Calculated properties

Compound	Space group	Theory	Result
tetragonal Cs5As2At	I4/mcm	r2SCAN+rVV10	electrons per atom (filled shells, At 6p) 5.7; band centre from the valence band top (filled shells, At 6p) -4.26 eV
Ti3Mn2Al	P4/mmm	r²SCAN	electrons per atom (filled shells, Ti 3d) 2.9; band centre from the Fermi level (filled shells, Ti 3d) -1.77 eV; electrons per atom (filled shells, Mn 3d) 6.0; band centre from the Fermi level (filled shells, Mn 3d) -1.38 eV; electrons per atom (filled shells, Al 3p) 2.5; band centre from the Fermi level (filled shells, Al 3p) -2.82 eV
tetragonal WCr2Ga	P4/mmm	r²SCAN	electrons per atom (filled shells, Ga 4p) 2.4; band centre from the Fermi level (filled shells, Ga 4p) -3.79 eV
monoclinic Na2PbRh2O6	C2/m	r²SCAN	electrons per atom (filled shells, Pb 6s) 1.2; band centre from the valence band top (filled shells, Pb 6s) -7.00 eV; electrons per atom (filled shells, Pb 6p) 0.9; band centre from the valence band top (filled shells, Pb 6p) -4.94 eV; electrons per atom (filled shells, Rh 4d) 7.3; band centre from the valence band top (filled shells, Rh 4d) -2.17 eV
TiTa2Ir9	P4/mmm	r²SCAN	electrons per atom (filled shells, Ti 3d) 2.8; band centre from the Fermi level (filled shells, Ti 3d) -2.69 eV; electrons per atom (filled shells, Ta 5d) 3.9; band centre from the Fermi level (filled shells, Ta 5d) -3.79 eV; electrons per atom (filled shells, Ir 5d) 7.9; band centre from the Fermi level (filled shells, Ir 5d) -3.49 eV
La4Bi3Sb	P2/c	r2SCAN+rVV10	electrons per atom (filled shells, La 5d) 1.9; electrons per atom (filled shells, La 4f) 0.2; band centre from the Fermi level (filled shells, La 4f) -1.15 eV; electrons per atom (filled shells, Bi 6s) 1.6; band centre from the Fermi level (filled shells, Bi 6s) -10.18 eV; electrons per atom (filled shells, Bi 6p) 3.7
tetragonal CaRuIrP2	I-4m2	r²SCAN	electrons per atom (filled shells, Ru 4d) 7.5; band centre from the Fermi level (filled shells, Ru 4d) -3.33 eV; electrons per atom (filled shells, Ir 5d) 8.0; band centre from the Fermi level (filled shells, Ir 5d) -4.19 eV; electrons per atom (filled shells, P 3p) 3.6; band centre from the Fermi level (filled shells, P 3p) -5.71 eV
rhombohedral Ca3Ni2	R-3	r²SCAN	electrons per atom (filled shells, Ni 3d) 9.2; band centre from the Fermi level (filled shells, Ni 3d) -1.31 eV
tetragonal K2YbCdAs2	P-4m2	r2SCAN+rVV10	electrons per atom (filled shells, K 3p) 6.0; band centre from the valence band top (filled shells, K 3p) -15.73 eV; electrons per atom (filled shells, Yb 5d) 2.0; electrons per atom (filled shells, Yb 4f) 13.8; band centre from the valence band top (filled shells, Yb 4f) -0.08 eV; electrons per atom (filled shells, Cd 4d) 10
orthorhombic CaMg2In	Pmmn	r²SCAN	electrons per atom (filled shells, In 5s) 1.6; band centre from the Fermi level (filled shells, In 5s) -5.69 eV; electrons per atom (filled shells, In 5p) 3.9; band centre from the Fermi level (filled shells, In 5p) -1.93 eV
HfCo2Ga5	I4/mmm	r²SCAN	electrons per atom (filled shells, Hf 5d) 3.4; band centre from the Fermi level (filled shells, Hf 5d) -2.80 eV; electrons per atom (filled shells, Co 3d) 8.0; band centre from the Fermi level (filled shells, Co 3d) -1.71 eV; electrons per atom (filled shells, Ga 4s) 1.0; band centre from the Fermi level (filled shells, Ga 4s) -7.09 eV
monoclinic K3NaV2Cl9	C2/m	r2SCAN+U+rVV10	electrons per atom (filled shells, K 3p) 6.0; band centre from the valence band top (filled shells, K 3p) -13.39 eV; electrons per atom (filled shells, V 3d) 3.5; band centre from the valence band top (filled shells, V 3d) -1.97 eV; electrons per atom (filled shells, Cl 3p) 5.6; band centre from the valence band top (filled shells, Cl 3p) -3.26 eV
ScNi4Cu2	I4/mmm	r²SCAN	electrons per atom (filled shells, Sc 3d) 1.9; band centre from the Fermi level (filled shells, Sc 3d) -2.53 eV; electrons per atom (filled shells, Ni 3d) 8.9; band centre from the Fermi level (filled shells, Ni 3d) -1.64 eV; electrons per atom (filled shells, Cu 3d) 9.7; band centre from the Fermi level (filled shells, Cu 3d) -3.19 eV
rhombohedral Gd2PtAl6Si4	R-3m	r²SCAN	electrons per atom (filled shells, Gd 5d) 2.2; band centre from the Fermi level (filled shells, Gd 5d) -2.98 eV; electrons per atom (filled shells, Gd 4f) 7.1; band centre from the Fermi level (filled shells, Gd 4f) -5.74 eV; electrons per atom (filled shells, Pt 5d) 9.0; band centre from the Fermi level (filled shells, Pt 5d) -4.80 eV
CsMnPO4	Pna21	r2SCAN+U	electrons per atom (filled shells, O 2p) 5.2; band centre from the valence band top (filled shells, O 2p) -3.32 eV
rhombohedral Ba8P3NCl4	R-3m	r2SCAN+rVV10	electrons per atom (filled shells, Ba 5p) 6.0; band centre from the valence band top (filled shells, Ba 5p) -12.82 eV; electrons per atom (filled shells, P 3p) 4.9; band centre from the valence band top (filled shells, P 3p) -0.51 eV; electrons per atom (filled shells, N 2p) 4.8; band centre from the valence band top (filled shells, N 2p) -0.20 eV